amorphous Ga-Zn mixed oxide with a molar Ga-to-Zn ratio of 5:1, O atom (bonded to 3 Ga; 2.62 Å from the defect) at interstitial H (charge +1; as a hydroxyl; nearest metals Ga at 2.3 Å, Ga at 2.5 Å, Zn at 2.6 Å, Ga at 2.6 Å and Zn at 3.1 Å) by r²SCAN (remark: such values missed their lab check; a learned potential made the glass) -> ¹⁷O QCC (C_Q) 6.40 MHz, EFG tensor asymmetry 0.47
amorphous In-Zn mixed oxide with a molar In-to-Zn ratio of 1:2, O atom (bonded to 4 Zn; 3.62 Å from the defect) at interstitial H (charge -1; as H on metal; nearest metals Zn at 1.7 Å, Zn at 2.0 Å, In at 2.0 Å, In at 2.8 Å and Zn at 3.3 Å) by HSE06 on r²SCAN geometries (remark: such values missed their lab check; a learned potential made the glass; it may ionize in a larger cell; usually not the lowest form at this charge) -> ¹⁷O QCC (C_Q) 2.09 MHz
amorphous In-Ga oxide (In:Ga = 1:5), O atom (bonded to 1 In and 2 Ga; 2.61 Å from the defect) at interstitial H (charge -1; as a hydroxyl; nearest metals Ga at 2.4 Å, In at 2.6 Å, Ga at 2.6 Å, Ga at 2.9 Å and In at 3.2 Å) by LAK on r²SCAN geometries (remark: such values missed their lab check; a learned potential made the glass; metals trap two of the electrons, and in HSE06 such forms are almost never as stable as charge +1; includes a lasting rearrangement of the glass) -> ¹⁷O QCC (C_Q) 5.40 MHz
amorphous In-Zn mixed oxide with a molar In-to-Zn ratio of 1:3, O atom (neighbours Zn at 1.89 Å (which has 3 O), Zn at 1.95 Å (4 O), Zn at 1.97 Å (5 O), In at 2.14 Å (5 O); 2.17 Å from the defect) at an O vacancy (charge 0; the missing O was bonded to 1 In and 3 Zn; nearest metals In at 1.7 Å, Zn at 1.8 Å, Zn at 2.1 Å, Zn at 2.5 Å and In at 3.3 Å) by LAK on r²SCAN geometries (remark: such values missed their lab check; a learned potential made the glass; it may ionize in a larger cell) -> ¹⁷O QCC (C_Q) -1.99 MHz, EFG tensor asymmetry 0.40
amorphous Ga-Zn mixed oxide with a molar Ga-to-Zn ratio of 1:2, O atom (bonded to 4 Zn; 3.39 Å from the defect) at an O vacancy (charge 0; the missing O was bonded to 1 Ga and 2 Zn; nearest metals Zn at 1.6 Å, Zn at 1.6 Å, Ga at 1.6 Å, Zn at 3.3 Å and Zn at 3.4 Å) by HSE06 on r²SCAN geometries (remark: such values missed their lab check; a learned potential made the glass) -> ¹⁷O QCC (C_Q) 1.66 MHz
amorphous Ga-Zn mixed oxide with a molar Ga-to-Zn ratio of 2:1, O atom (bonded to 2 Ga and 1 Zn at 1.80 to 1.99 Å) (the higher in coupling of 2 such), quenched, defect-free, sample ID 3 by r²SCAN (remark: such values missed their lab check; a learned potential made the glass) -> ¹⁷O QCC (C_Q) 5.76 MHz, EFG tensor asymmetry 0.61
amorphous In-Zn mixed oxide with a molar In-to-Zn ratio of 1:1, O atom (bonded to 3 In and 1 Zn; 3.55 Å from the defect) at an O vacancy holding one H (charge -1; as H on metal; the missing O was bonded to 1 In and 3 Zn; nearest metals Zn at 2.2 Å, Zn at 2.2 Å, Zn at 2.2 Å, In at 2.3 Å and Zn at 2.7 Å) by HSE06 on r²SCAN geometries (remark: such values missed their lab check; a learned potential made the glass; it may ionize in a larger cell; metals trap two of the electrons, and in HSE06 such forms are almost never as stable as charge +1) -> ¹⁷O QCC (C_Q) 3.28 MHz
amorphous InGaZnO₄ cooled from the melt at 3 K/ps, O atom (bonded to 1 In, 1 Ga and 1 Zn; 2.86 Å from the defect) at interstitial H (charge -1; as H on metal; nearest metals In at 1.8 Å, Zn at 2.5 Å, Ga at 2.9 Å, In at 3.1 Å and Ga at 3.1 Å) by LAK on r²SCAN geometries (remark: such values missed their lab check; a learned potential made the glass; usually not the lowest form at this charge; includes a lasting rearrangement of the glass) -> ¹⁷O QCC (C_Q) -3.49 MHz
amorphous In-Ga-Zn oxide (In:Ga:Zn = 2:1:3), O atom (bonded to 4 Zn; 2.88 Å from the defect) at an O vacancy holding one H (charge +1; as H on metal; the missing O was bonded to 1 In, 1 Ga and 2 Zn; nearest metals Zn at 1.8 Å, Zn at 1.9 Å, In at 2.2 Å, Ga at 2.3 Å and Zn at 3.4 Å) by LAK on r²SCAN geometries (remark: such values missed their lab check; a learned potential made the glass) -> ¹⁷O QCC (C_Q) -2.47 MHz
amorphous multicomponent oxide with In, Ga and Zn cations in a mole ratio of 1:4:1, O atom (bonded to 3 Ga; 3.66 Å from the defect) at an O vacancy (charge 0; the missing O was bonded to 2 Ga and 1 Zn; nearest metals Ga at 1.5 Å, Ga at 1.6 Å, Zn at 2.7 Å, Ga at 3.0 Å and Ga at 3.5 Å) by r²SCAN (remark: such values missed their lab check; a learned potential made the glass) -> ¹⁷O QCC (C_Q) 4.78 MHz, EFG tensor asymmetry 0.49
amorphous multicomponent oxide with In, Ga and Zn cations in a mole ratio of 4:1:1, O atom (bonded to 2 In and 1 Ga; 2.72 Å from the defect) at interstitial H (charge -1; as H on metal; nearest metals Zn at 1.6 Å, In at 2.4 Å, Ga at 2.9 Å, In at 3.0 Å and In at 3.0 Å) by LAK on r²SCAN geometries (remark: such values missed their lab check; a learned potential made the glass; usually not the lowest form at this charge) -> ¹⁷O QCC (C_Q) 2.91 MHz
amorphous In-Ga oxide (In:Ga = 2:1), O atom (bonded to 3 In; 3.37 Å from the defect) at interstitial H (charge -1; as a hydroxyl; nearest metals In at 2.8 Å, In at 2.9 Å, Ga at 2.9 Å, In at 3.0 Å and In at 3.1 Å) by HSE06 on r²SCAN geometries (remark: such values missed their lab check; a learned potential made the glass; metals trap two of the electrons, and in HSE06 such forms are almost never as stable as charge +1; includes a lasting rearrangement of the glass) -> ¹⁷O QCC (C_Q) 6.13 MHz
amorphous In-Ga mixed oxide with a molar In-to-Ga ratio of 3:1, O atom (bonded to 4 In; 2.39 Å from the defect) at interstitial H (charge -1; as H on metal; nearest metals In at 2.0 Å, In at 2.1 Å, In at 2.1 Å, In at 2.4 Å and In at 4.0 Å) by HSE06 on r²SCAN geometries (remark: such values missed their lab check; a learned potential made the glass; usually not the lowest form at this charge) -> ¹⁷O QCC (C_Q) -1.86 MHz
amorphous multicomponent oxide with In, Ga and Zn cations in a mole ratio of 5:1:3, O atom (bonded to 2 In and 1 Ga; 2.45 Å from the defect) at an O vacancy holding two H (charge 0; as two H on metals; the missing O was bonded to 2 In, 1 Ga and 1 Zn; nearest metals Zn at 2.1 Å, Ga at 2.1 Å, In at 2.2 Å, In at 2.3 Å and In at 3.4 Å) by HSE06 on r²SCAN geometries (remark: such values missed their lab check; a learned potential made the glass) -> ¹⁷O QCC (C_Q) 4.82 MHz
In₂O₃ in the amorphous state, O atom (bonded to 4 In; to 3 In without the defect; 2.87 Å from the defect) at an O vacancy holding one H (charge -1; as H on metal; the missing O was bonded to 4 In; nearest metals In at 1.9 Å, In at 2.2 Å, In at 2.4 Å, In at 2.4 Å and In at 3.4 Å) by LAK on r²SCAN geometries (remark: such values missed their lab check; a learned potential made the glass; it may ionize in a larger cell; metals trap two of the electrons, and in HSE06 such forms are almost never as stable as charge +1; includes a lasting rearrangement of the glass) -> ¹⁷O QCC (C_Q) 4.25 MHz
amorphous multicomponent oxide with In, Ga and Zn cations in a mole ratio of 2:3:1, O atom (bonded to 1 In, 1 Ga and 1 Zn; 2.64 Å from the defect) at interstitial H (charge +1; as a hydroxyl; nearest metals Ga at 2.3 Å, Zn at 2.5 Å, In at 2.6 Å, Ga at 3.0 Å and In at 3.2 Å) by r²SCAN (remark: such values missed their lab check; a learned potential made the glass; the sign means little, as η is near 1) -> ¹⁷O QCC (C_Q) 3.97 MHz, EFG tensor asymmetry 0.94
amorphous In-Ga-Zn oxide (In:Ga:Zn = 3:1:1), O atom (bonded to 3 In and 1 Zn; 3.36 Å from the defect) at an O vacancy (charge +2; the missing O was bonded to 2 In and 1 Ga; nearest metals Ga at 2.1 Å, In at 2.2 Å, In at 2.3 Å, In at 3.1 Å and Zn at 3.4 Å) by HSE06 on r²SCAN geometries (remark: such values missed their lab check; a learned potential made the glass; the sign means little, as η is near 1) -> ¹⁷O QCC (C_Q) -3.29 MHz
amorphous In-Ga-Zn oxide (In:Ga:Zn = 3:2:1), O atom (of a hydroxyl; neighbours Zn at 1.97 Å (which has 5 O), Zn at 2.16 Å (4 O), In at 2.22 Å (6 O); H at 0.984 Å; 0.98 Å from the defect) at interstitial H (charge +1; as a hydroxyl; nearest metals Zn at 2.4 Å, In at 2.5 Å, Zn at 2.5 Å, Ga at 2.6 Å and Zn at 2.7 Å) by HSE06 on r²SCAN geometries (remark: such values missed their lab check; a learned potential made the glass) -> ¹⁷O QCC (C_Q) -4.92 MHz, EFG tensor asymmetry 0.79
amorphous Ga-Zn mixed oxide with a molar Ga-to-Zn ratio of 1:5, O atom (neighbours Ga at 1.88 Å (which has 4 O), Zn at 1.94 Å (4 O), Zn at 2.05 Å (4 O), Zn at 2.27 Å (4 O); 2.79 Å from the defect) at an O vacancy (charge +2; the missing O was bonded to 4 Zn; nearest metals Zn at 2.1 Å, Zn at 2.6 Å, Zn at 2.7 Å, Zn at 2.8 Å and Zn at 3.4 Å) by HSE06 on r²SCAN geometries (remark: such values missed their lab check; a learned potential made the glass) -> ¹⁷O QCC (C_Q) 3.12 MHz, EFG tensor asymmetry 0.63
Ga₂O₃ in the amorphous state, O atom (bonded to 3 Ga; 2.29 Å from the defect) at an O vacancy holding one H (charge +1; as H on metal; the missing O was bonded to 3 Ga; nearest metals Ga at 1.6 Å, Ga at 2.8 Å, Ga at 3.0 Å, Ga at 3.1 Å and Ga at 3.3 Å) by HSE06 on r²SCAN geometries (remark: such values missed their lab check; a learned potential made the glass) -> ¹⁷O QCC (C_Q) 6.40 MHz
amorphous multicomponent oxide with In, Ga and Zn cations in a mole ratio of 10:1:1, O atom (bonded to 4 In at 2.11 to 2.35 Å), quenched, defect-free, sample ID 6 by HSE06 on r²SCAN geometries (remark: such values missed their lab check; a learned potential made the glass) -> ¹⁷O QCC (C_Q) 3.47 MHz
amorphous multicomponent oxide with In, Ga and Zn cations in a mole ratio of 5:1:6, O atom (bonded to 2 In and 1 Zn at 1.95 to 2.11 Å), quenched, defect-free, sample ID 6 by r²SCAN (remark: such values missed their lab check; a learned potential made the glass) -> ¹⁷O QCC (C_Q) -5.09 MHz, EFG tensor asymmetry 0.87
amorphous In-Ga mixed oxide with a molar In-to-Ga ratio of 1:2, O atom (bonded to 3 In and 1 Ga; to 2 In and 1 Ga without the defect; 2.40 Å from the defect) at interstitial H (charge -1; as H on metal; nearest metals Ga at 1.8 Å, In at 2.0 Å, In at 2.1 Å, Ga at 3.0 Å and Ga at 3.6 Å) by r²SCAN (remark: such values missed their lab check; a learned potential made the glass; usually not the lowest form at this charge) -> ¹⁷O QCC (C_Q) 2.57 MHz, EFG tensor asymmetry 0.38
amorphous multicomponent oxide with In, Ga and Zn cations in a mole ratio of 1:3:2, O atom (bonded to 2 Ga and 2 Zn; 2.78 Å from the defect) at an O vacancy (charge 0; the missing O was bonded to 1 In and 2 Ga; nearest metals Ga at 1.8 Å, In at 1.8 Å, Ga at 2.8 Å, Ga at 3.3 Å and Zn at 3.3 Å) by r²SCAN (remark: such values missed their lab check; a learned potential made the glass) -> ¹⁷O QCC (C_Q) 2.76 MHz, EFG tensor asymmetry 0.69
amorphous multicomponent oxide with In, Ga and Zn cations in a mole ratio of 2:1:2, O atom (bonded to 2 In, 1 Ga and 1 Zn; 3.95 Å from the defect) at an O vacancy (charge +2; the missing O was bonded to 2 In and 1 Zn; nearest metals In at 1.7 Å, In at 2.4 Å, Zn at 2.8 Å, Ga at 3.1 Å and Zn at 3.5 Å) by HSE06 on r²SCAN geometries (remark: such values missed their lab check; a learned potential made the glass) -> ¹⁷O QCC (C_Q) 3.40 MHz
amorphous In-Zn mixed oxide with a molar In-to-Zn ratio of 1:5, O atom (bonded to 4 Zn; 2.48 Å from the defect) at an O vacancy with one H 2.2 Å away (charge -1; as H on metal; the missing O was bonded to 4 Zn; the metals nearest to the vacant site are Zn at 1.6 Å, Zn at 1.6 Å, Zn at 1.9 Å, Zn at 2.3 Å and Zn at 3.4 Å) by HSE06 on r²SCAN geometries (remark: such values missed their lab check; a learned potential made the glass; it may ionize in a larger cell; metals trap two of the electrons, and in HSE06 such forms are almost never as stable as charge +1) -> ¹⁷O QCC (C_Q) -1.52 MHz
amorphous In-Ga-Zn oxide (In:Ga:Zn = 1:3:6), O atom (bonded to 1 Ga and 2 Zn; 3.91 Å from the defect) at interstitial H (charge -1; as a hydroxyl; nearest metals Zn at 2.6 Å, Zn at 2.6 Å, Zn at 2.6 Å, Ga at 2.6 Å and Zn at 2.8 Å) by HSE06 on r²SCAN geometries (remark: such values missed their lab check; a learned potential made the glass; it may ionize in a larger cell; metals trap two of the electrons, and in HSE06 such forms are almost never as stable as charge +1; includes a lasting rearrangement of the glass) -> ¹⁷O QCC (C_Q) 4.78 MHz
amorphous In-Zn oxide (In:Zn = 2:1), O atom (bonded to 3 In and 1 Zn; 2.66 Å from the defect) at interstitial H (charge +1; as a hydroxyl; nearest metals Zn at 2.3 Å, In at 2.6 Å, In at 2.7 Å, In at 2.7 Å and In at 2.8 Å) by HSE06 on r²SCAN geometries (remark: such values missed their lab check; a learned potential made the glass; the structure isn't a minimum in HSE06) -> ¹⁷O QCC (C_Q) 2.05 MHz
amorphous multicomponent oxide with In, Ga and Zn cations in a mole ratio of 1:2:1, O atom (bonded to 2 In and 1 Ga; 3.50 Å from the defect) at interstitial H (charge +1; as a hydroxyl; nearest metals Ga at 2.5 Å, Ga at 2.5 Å, Zn at 2.9 Å, In at 3.0 Å and In at 4.0 Å) by r²SCAN (remark: such values missed their lab check; a learned potential made the glass; includes a lasting rearrangement of the glass) -> ¹⁷O QCC (C_Q) 5.67 MHz, EFG tensor asymmetry 0.25
amorphous In-Zn oxide (In:Zn = 5:1), O atom (bonded to 2 In and 2 Zn at 2.03 to 2.25 Å) (the higher in coupling of 2 such), defect-free, quenched sample 5 by r²SCAN (remark: such values missed their lab check; a learned potential made the glass) -> ¹⁷O QCC (C_Q) 3.42 MHz, EFG tensor asymmetry 0.51
amorphous multicomponent oxide with In, Ga and Zn cations in a mole ratio of 4:2:3, O atom (bonded to 1 In and 2 Ga; 2.74 Å from the defect) at an O vacancy with one H 2.2 Å away (charge -1; as H on metal; the missing O was bonded to 2 In and 2 Ga; the metals nearest to the vacant site are In at 1.5 Å, Zn at 1.7 Å, In at 2.3 Å, Ga at 2.8 Å and Ga at 3.7 Å) by HSE06 on r²SCAN geometries (remark: such values missed their lab check; a learned potential made the glass; metals trap two of the electrons, and in HSE06 such forms are almost never as stable as charge +1) -> ¹⁷O QCC (C_Q) 5.49 MHz
amorphous multicomponent oxide with In, Ga and Zn cations in a mole ratio of 3:1:2, O atom (bonded to 1 In, 1 Ga and 1 Zn; 1.72 Å from the defect) at an O vacancy holding two H (charge +2; as one H on metal and a hydroxyl; the missing O was bonded to 1 In and 2 Zn; nearest metals Zn at 1.9 Å, Zn at 2.0 Å, In at 2.1 Å, In at 3.3 Å and Ga at 3.4 Å) by LAK on r²SCAN geometries (remark: such values missed their lab check; a learned potential made the glass; the sign means little, as η is near 1) -> ¹⁷O QCC (C_Q) 3.88 MHz